| formula | system | functional | remark | result |
|---|---|---|---|---|
| wurtzite Al₀.₆₇Sc₀.₃₃N(0001) capacitor with short-circuited Al(111) electrodes | 8 cation planes thick, ordered alloy with zigzag chains of the rarer cation, fcc Al strained to fit the film, abrupt single-domain model, with 1 N removed and 1 O added for each outermost cation at its top interface, polarized toward the top interface, at the interface that the polarization points away from | r²SCAN+rVV10 | not checked against measurements; an electrode reconstructed | number of contacts from film N to electrode Al, normalized by interface area 10.9 per nm²; minimum d(N–Al) across the interface (film N, electrode Al) 1.94 Å; ⟨d⟩ of N(film)–Al(electrode) contacts 1.97 Å; number of contacts from film Sc to electrode Al, normalized by interface area 14.5 per nm²; minimum d(Sc–Al) across the interface (film Sc, electrode Al) 2.92 Å; ⟨d⟩ of Sc(film)–Al(electrode) contacts 3.21 Å |
| shorted capacitor of wurtzite Al0.67Sc0.33N (0001) on Pt(111) and under Al(111) | 8 cation planes thick, ordered alloy with zigzag chains of the rarer cation, fcc Pt and fcc Al strained to fit the film, abrupt single-domain model, polarized away from the top interface, at the interface that the polarization points away from | r²SCAN+rVV10 | not checked against measurements; an electrode reconstructed | number of contacts from film N to electrode Al, normalized by interface area 10.9 per nm²; minimum d(N–Al) across the interface (film N, electrode Al) 1.92 Å; ⟨d⟩ of N(film)–Al(electrode) contacts 1.93 Å; number of contacts from film Sc to electrode Al, normalized by interface area 14.5 per nm²; minimum d(Sc–Al) across the interface (film Sc, electrode Al) 2.96 Å; ⟨d⟩ of Sc(film)–Al(electrode) contacts 3.26 Å |
| shorted parallel-plate capacitor made of (0001)-oriented WZ AlN and (001)-oriented, aluminum-terminated NiAl electrodes | 8 cation planes thick, CsCl-type NiAl strained to fit the film, abrupt single-domain model, at the interface that the polarization points away from | r²SCAN+rVV10 | not checked against measurements; the electrode is strained by up to 6.0% | number of contacts from film N to electrode Al, normalized by interface area 10.3 per nm²; minimum d(N–Al) across the interface (film N, electrode Al) 1.93 Å; ⟨d⟩ of N(film)–Al(electrode) contacts 1.96 Å; number of film-to-electrode Al–Al contacts, normalised by interface area 6.9 per nm²; minimum Al–Al contact distance across the film/electrode interface 2.84 Å; Al–Al distance averaged over contacts spanning the film–electrode interface 2.85 Å |
| short-circuited MIM structure (insulator: wurtzite AlN(0001), electrodes: RuAl(110)) | 8 cation planes thick, CsCl-type RuAl strained to fit the film, abrupt single-domain model, at the interface that the polarization points away from | r²SCAN+rVV10 | not checked against measurements; the electrode is strained by up to 6.2%; an electrode reconstructed | number of contacts from film N to electrode Al, normalized by interface area 7.2 per nm²; minimum d(N–Al) across the interface (film N, electrode Al) 1.88 Å; ⟨d⟩ of N(film)–Al(electrode) contacts 2.01 Å; number of contacts from film N to electrode Ru, normalized by interface area 9.6 per nm²; minimum d(N–Ru) across the interface (film N, electrode Ru) 2.15 Å; ⟨d⟩ of N(film)–Ru(electrode) contacts 2.29 Å |